First-principles data

monoclinic GeO$_{4}$Ti (P2$_{1}$/c, monoclinic) was studied in DFT (r2SCAN), where its strongest infrared line equals 372 cm-1, its strongest infrared line's intensity equals 2570 km/mol, its total infrared intensity equals 9544 km/mol and its highest polar longitudinal frequency equals 802 cm-1.
pyrochlore O$_{7}$Ti$_{2}$Tm$_{2}$ was studied in DFT (r2SCAN), where its strongest infrared line equals 375 cm-1, its strongest infrared line's intensity equals 5425 km/mol, its total infrared intensity equals 18737 km/mol and its highest polar longitudinal frequency equals 735 cm-1.
triclinic O$_{13}$Sc$_{2}$Te$_{5}$ (P$\bar{1}$, triclinic) was studied in r²SCAN+rVV10 and r²SCAN, where its strongest infrared line equals 604 cm-1, its strongest infrared line's intensity equals 2170 km/mol, its total infrared intensity equals 19861 km/mol and its highest polar longitudinal frequency equals 838 cm-1.
NaInTe2 (I4/mcm) was studied in r²SCAN+rVV10 and r²SCAN, where its strongest infrared line equals 90 cm-1, its strongest infrared line's intensity equals 283 km/mol, its total infrared intensity equals 724 km/mol and its highest polar longitudinal frequency equals 183 cm-1.
rhombohedral In$_{2}$Se$_{6}$Zn$_{3}$ (R3, rhombohedral) was studied in r²SCAN+rVV10 and r²SCAN, where its strongest infrared line equals 208 cm-1, its strongest infrared line's intensity equals 382 km/mol, its total infrared intensity equals 1848 km/mol and its highest polar longitudinal frequency equals 251 cm-1.
AlSiTe3 (P-31m) was studied in r²SCAN+rVV10 and r²SCAN, where its strongest infrared line equals 203 cm-1, its strongest infrared line's intensity equals 1147 km/mol, its total infrared intensity equals 1604 km/mol and its highest polar longitudinal frequency equals 375 cm-1.
trigonal Sc$_{2}$Se$_{3}$ (P$\bar{3}$1c, trigonal) was studied in DFT (r2SCAN), where its strongest infrared line equals 203 cm-1, its strongest infrared line's intensity equals 886 km/mol, its total infrared intensity equals 3159 km/mol and its highest polar longitudinal frequency equals 314 cm-1.
Within DFT (r2SCAN), rhombohedral HfMgN$_{2}$ (R$\bar{3}$m, rhombohedral) is found to have a strongest infrared line of 300 cm-1, a strongest infrared line's intensity of 4410 km/mol, a total infrared intensity of 6915 km/mol and a highest polar longitudinal frequency of 675 cm-1.
Within r²SCAN+U and HSE06, rhombohedral CoF$_{6}$Ti (R$\bar{3}$, rhombohedral) is found to have a strongest infrared line of 541 cm-1, a strongest infrared line's intensity of 1919 km/mol, a total infrared intensity of 3814 km/mol and a highest polar longitudinal frequency of 720 cm-1.
CaMoO4 (C2/m) was studied in DFT (r2SCAN), where its strongest infrared line equals 735 cm-1, its strongest infrared line's intensity equals 716 km/mol, its total infrared intensity equals 3944 km/mol and its highest polar longitudinal frequency equals 997 cm-1.
Within DFT (r2SCAN), cubic AlCsO$_{2}$ (Fd$\bar{3}$m, cubic) is found to have a strongest infrared line of 855 cm-1, a strongest infrared line's intensity of 1353 km/mol, a total infrared intensity of 2309 km/mol and a highest polar longitudinal frequency of 924 cm-1.
Within r²SCAN+U and HSE06, monoclinic Ca$_{2}$NiO$_{6}$Te (P2$_{1}$/c, monoclinic) is found to have a strongest infrared line of 423 cm-1, a strongest infrared line's intensity of 1050 km/mol, a total infrared intensity of 6642 km/mol and a highest polar longitudinal frequency of 744 cm-1.